Simulation summary

ThRu2Ge2 (I4/mmm) / r2SCAN+rVV10 / DOS near E_F (about ±0.2 eV): 0.435 states/eV per atom
HfNbC2 (P-6m2) / MACE-MPA-0 (machine-learned potential) / lowest optical phonon frequency at Γ (imaginary shown as negative): 57.96 cm-1
ZrTiVN3 (P3m1) / WC / computed bandgap: 0.00 eV
ZnSnCSe (I212121) / PET-OMAD-S (machine-learned potential) / K_0: 83 GPa
ordered ZnS0.5Te0.5 (R3m), +2.25% uniaxial strain along [0001], other dimensions held / Stillinger-Weber (force field) / strain energy: 4.639 meV atom⁻¹ / uniaxial stress σ (positive in tension): 2.688 GPa
InGaNAs (R3m), +1% uniaxial strain along [0001] / PBE / mean transverse strain ε_trans: -0.214 %
Al2Pb (I4/mmm) / PET-OMAD-S (machine-learned potential) (remark: doubtful: it relaxed to a cell whose proportions differ from the given one's by over 8%) / Hill shear modulus: 10.58 GPa / E_VRH: 29.83 GPa / second-order elastic constant C11: 72.87 GPa / second-order elastic constant C12: 45.16 GPa / second-order elastic constant C13: 47.51 GPa / second-order elastic constant C33: 66.90 GPa
SnSi4Ge5 (I-4), -0.8% uniaxial strain along [001] / r2SCAN / average volume per atom: 22.5 Å^3/atom
ordered Ge0.75Si0.25 (R-3m), +1.5% biaxial strain in the (0001) plane, other dimensions held / GFN1-xTB (tight binding) / strain energy: 5.448 meV atom⁻¹ / direction-averaged in-plane stress σ_ip (positive for tension): 2.355 GPa
BiF3 (Pnma), -4.5% biaxial strain in the (001) plane / PBE / maximum first-shell F–neighbour separation r_max: 3.175 Å / strain perpendicular to the (001) plane: 8.311 %
ordered Sn0.75Ge0.75Si1.5N4 (P1), -1.5% biaxial strain in the (010) plane / r2SCAN / average volume per atom: 12.1 Å^3/atom
ordered CuS0.6Se0.4 (R3m) / PET-OMat-S (machine-learned potential) / lowest optical phonon frequency at Γ (imaginary shown as negative): 29.34 cm-1